{"compound": "Zn₃MgS₄", "space_group": "P3m1", "system": "neutral vacancy on the sulfur sublattice (site 1 of 4), +1% biaxial (0001) strain, 32-atom supercell, elemental reference states", "method": "GGA-PBEsol", "defect formation enthalpy ΔH_f [eV]": 3.78}
{"compound": "Ga₆NbTa", "space_group": "C2/m", "system": "neutral hydrogen at an interstitial site, 24-atom simulation cell, with respect to the elemental phases", "method": "MACE-MPA-0 (machine-learned potential)", "defect formation enthalpy ΔH_f [eV]": 0.64}
{"compound": "TeSe₅", "space_group": "P1", "system": "neutral vacancy on the selenium sublattice (site 5 of 5), supercell of 30 atoms, under tellurium-rich conditions", "method": "r²SCAN", "remark": "doubtful: it includes the strain energy of another functional's geometry", "defect formation enthalpy ΔH_f [eV]": 0.89}
{"compound": "Li₂S", "space_group": "Immm", "system": "neutral lithium antisite on the sulfur site, Li-rich chemical potentials, 24 atoms per supercell, biaxial ε_∥ = +3.6% in (110)", "method": "PET-OMat-S+D3(BJ) (machine-learned potential)", "defect formation enthalpy ΔH_f [eV]": 1.94}
{"compound": "BiNaSe₂", "space_group": "R3m", "system": "neutral selenium self-interstitial, 32-atom simulation cell, with respect to the elemental phases", "method": "GGA-PBEsol", "defect formation enthalpy ΔH_f [eV]": 1.76}
{"compound": "AlGa₅N₅P", "space_group": "R3", "system": "neutral phosphorus antisite on the nitrogen site (site 3 of 3), 24-atom simulation cell, with respect to the elemental phases", "method": "MACE-MPA-0 (machine-learned potential)", "defect formation enthalpy ΔH_f [eV]": 1.75}
{"compound": "CeCo2Si2", "space_group": "I4/mmm", "system": "neutral Si vacancy, 25-atom cell, from the pure elements", "method": "RPBE", "remark": "doubtful: it includes the strain energy of another functional's geometry", "defect formation enthalpy ΔH_f [eV]": 2.91}
{"compound": "BiSnSbTe₄", "space_group": "C2/m", "system": "neutral vacancy on the bismuth sublattice, 42-atom simulation cell, with respect to the elemental phases", "method": "r²SCAN+rVV10", "remark": "doubtful: it includes the strain energy of another functional's geometry", "defect formation enthalpy ΔH_f [eV]": 2.25}
{"compound": "Ga₅PAs₄", "space_group": "Cm", "system": "neutral phosphorus antisite on the arsenic site (site 4 of 4), 30-atom simulation cell, with respect to the elemental phases", "method": "MACE-MPA-0+D3(BJ) (machine-learned potential)", "defect formation enthalpy ΔH_f [eV]": -0.22}
{"compound": "Al₂O₃", "space_group": "R3̄", "system": "neutral oxygen self-interstitial, supercell of 40 atoms, under oxygen-rich conditions", "method": "MACE-MPA-0 (machine-learned potential)", "defect formation enthalpy ΔH_f [eV]": 3.23}
{"compound": "MgO", "space_group": "Fm-3m", "system": "neutral Mg vacancy, 54-atom cell, Mg-rich", "method": "PBEsol+D3(BJ)", "defect formation enthalpy ΔH_f [eV]": 9.08}
{"compound": "NbV₂N₃", "space_group": "P6̄m2", "system": "neutral vacancy on the niobium sublattice, 24-atom simulation cell, with respect to the elemental phases", "method": "LDA", "remark": "doubtful: it includes the strain energy of another functional's geometry", "defect formation enthalpy ΔH_f [eV]": 4.38}
{"compound": "Ba2LaCu2TaO8", "space_group": "P4/mmm", "system": "neutral Ta-on-Cu antisite, 28-atom cell, from the pure elements", "method": "r²SCAN", "remark": "doubtful: it includes the strain energy of another functional's geometry", "defect formation enthalpy ΔH_f [eV]": -3.89}
{"compound": "BiSbTe3", "system": "neutral Sb vacancy in a sheet, 20-atom cell, from the pure elements", "method": "GGA-PBEsol", "remark": "doubtful: the cell, or its vacuum, may be too small for this result", "defect formation enthalpy ΔH_f [eV]": 1.73}
{"compound": "MoWTa₂P₄", "space_group": "Amm2", "system": "neutral vacancy on the phosphorus sublattice (next to 1 Mo, 4 Ta and 1 W), 24-atom simulation cell, with respect to the elemental phases", "method": "GGA-PBEsol", "defect formation enthalpy ΔH_f [eV]": 3.94}
{"compound": "MoWSe₂Te₂", "space_group": "P3m1", "system": "neutral selenium antisite on the tellurium site (next to 3 Mo), 24-atom simulation cell, with respect to the elemental phases", "method": "rev-vdW-DF2", "defect formation enthalpy ΔH_f [eV]": -0.70}
{"compound": "PbB₂SnO₆", "space_group": "R3̄", "system": "neutral vacancy on the boron sublattice, 40-atom simulation cell, with respect to the elemental phases", "method": "GGA-PBEsol", "defect formation enthalpy ΔH_f [eV]": 9.86}
{"compound": "Ti2CN", "space_group": "Pmmn", "system": "neutral Ti vacancy (next to 2 C and 4 N), 32-atom cell, from the pure elements", "method": "PET-OMAD-S (machine-learned potential)", "defect formation enthalpy ΔH_f [eV]": 5.94}
{"compound": "BiSbSe₂Te", "space_group": "R3m", "system": "neutral bismuth antisite on the antimony site, 35-atom simulation cell, with respect to the elemental phases", "method": "PBE+D3(BJ)", "defect formation enthalpy ΔH_f [eV]": -0.31}
{"compound": "zinc-blende InP", "space_group": "F-43m", "system": "neutral Cu interstitial, 32-atom cell, P-rich", "method": "r²SCAN+D4", "remark": "doubtful: it includes the strain energy of another functional's geometry", "defect formation enthalpy ΔH_f [eV]": 2.03}
{"compound": "GaZnScO₄", "space_group": "R3m", "system": "neutral vacancy on the oxygen sublattice (next to 1 Ga and 3 Sc), 28-atom simulation cell, with respect to the elemental phases", "method": "LDA", "defect formation enthalpy ΔH_f [eV]": 5.72}
{"compound": "In₃GaPAs₃", "space_group": "Amm2", "system": "neutral vacancy on the arsenic sublattice (next to 2 Ga and 2 In), 32-atom simulation cell, with respect to the elemental phases", "method": "GGA-PBE", "defect formation enthalpy ΔH_f [eV]": 2.65}
{"compound": "Al₈Y₃La", "space_group": "P4̄m2", "system": "neutral lanthanum antisite on the yttrium site (next to 12 Al, 2 La and 2 Y), 24-atom simulation cell, with respect to the elemental phases", "method": "PET-MAD-S 1.6 (machine-learned potential)", "defect formation enthalpy ΔH_f [eV]": 0.22}
{"compound": "Sn₃Cd₂O₈", "space_group": "C2/m", "system": "neutral tin antisite on the cadmium site, 26-atom simulation cell, with respect to the elemental phases", "method": "MACE-MPA-0 (machine-learned potential)", "defect formation enthalpy ΔH_f [eV]": 0.24}